r2SCAN+rVV10 predicts that the (110) surface of Y2IrSn in Fm-3m has a work function Φ of 3.29 eV.
DFT-PBE gives the (310) surface plane of W (wolfram) in Im-3m, cubic a work function Φ of 4.08 eV. As measured, it has a work function of 4.5 eV ((310) face, cold field emitter).
r2SCAN+rVV10 gives the (10-10) surface plane of Hf$_2$Se (dihafnium selenide) in P6$_3$/mmc, hexagonal a work function Φ of 4.14 eV.
r2SCAN+rVV10 gives the (01-11) Pa$_2$N$_2$Te surface in P-3m1, trigonal a work function Φ of 3.16 eV.